{"formula": "unmodified (-111) face of monoclinic-phase HfO2", "case": "reaction Hf* + CH3SH(g) → Hf(SCH3)* + H* (on O) at a top Hf atom (originally bonded to 6 O), 1.31 nm² cell", "xc": "RPBE//r2SCAN+rVV10", "remark": "not checked against measurements", "reaction energy of the ligand's uptake [eV]": -0.73}